Computed values

Calculations on Cs2YbCl4 (I4/mmm, tetragonal) (+0.75% (001) biaxial strain) with DFT-LDA (remark: without LO-TO splitting) yield a highest optical phonon frequency at Γ of 264 1/cm.
Calculations on Zn2Zr3O8 (C2/m, monoclinic) with DFT-LDA yield a theoretical Eg^dir of 3.485 eV.
Calculations on Au2SiS3 (Cmc2_1, orthorhombic) with DFT (PBEsol) yield a ΔEf of -0.3 eV atom⁻¹.
With M06-SX, we obtain for Zn2InGa3O8 (R-3m, rhombohedral) a theoretical Eg^dir of 4.239 eV.